Formula & Method & Remark & n-type SBH [eV] & p-type SBH [eV] \\
\hline
Y₃Ge₅ (011) (Fdd2) on a BaTe₃ (001) (P-42₁m) substrate & r2SCAN+rVV10 with HSE06 band edges & this method failed a lab check: a barrier's change between two metals on one substrate & 0.504 & 0.879 \\
ML PtTe₂ supported on TiSe₂ & r2SCAN+rVV10 with HSE06 band edges & this method failed a lab check: a barrier's change between two contacts, against spectra & 0.977 & -0.326 \\
YH₂ (111) (Fm-3m) on a Cu₂CdSiS₄ (010) (Pmn2₁) substrate & r2SCAN+rVV10 with HSE06 band edges & this method failed a lab check: a barrier's change between two metals on one substrate & 0.00894 & 2.35 \\
CoSn (10-10) (P6/mmm) on an AlP (110) (F-43m) substrate & r2SCAN+rVV10 with HSE06 band edges & this method failed a lab check: a barrier's change between two metals on one substrate & 0.828 & 1.44 \\
Na (110) (Im-3m) on a CaMg₂Sb₂ (0001) (P-3m1) substrate & r2SCAN+rVV10 with HSE06 band edges & this method failed a lab check: a barrier's change between two metals on one substrate & 0.142 & 1.03 \\
Au (100) (Fm-3m) on a LiI (100) (Fm-3m) substrate, fit 2 & r2SCAN+rVV10 with HSE06 band edges & this method failed a lab check: a barrier's change between two metals on one substrate & 2.90 & 2.07 \\
Fm-3m Pb(111) on P3121 GaPO4(0001), fit 3 & r2SCAN+rVV10 with HSE06 band edges & this method failed a lab check: a barrier's change between two metals on one substrate & 2.31 & 4.40 \\
TaO₂ (100) (P4₂/mnm) on a ZrO₂ (210) (Pca2₁) substrate & r2SCAN+rVV10 with HSE06 band edges & this method failed a lab check: a barrier's change between two metals on one substrate & 0.988 & 4.51 \\